When Sr₃SiCl₂ in Immm is calculated with r2SCAN meta-GGA (remark: doubtful: the gap is so narrow that the bands may be inverted), the harmonic mean of the directional hole effective masses is 0.306 mₑ. We ran DFT (PBEsol) on Pd₃CuZn in Cmcm and found that its near-Fermi-level density of states (DOS, window half-width ≈ 0.4 eV) is 0.583 states/eV per atom. When Pb₂GeBr₆ in P-31m is calculated with MS-B86bl, the computed largest E_g near the Fermi energy is 2.496 eV and the computed E_gap (HOMO-LUMO) is 2.496 eV. When Pb(Pt) in BaPtN in P4₂/mmc (site fraction 1/8) is calculated with WC, the near-Fermi-level density of states (DOS, window half-width ≈ 0.4 eV) is 0.406 states/eV per atom.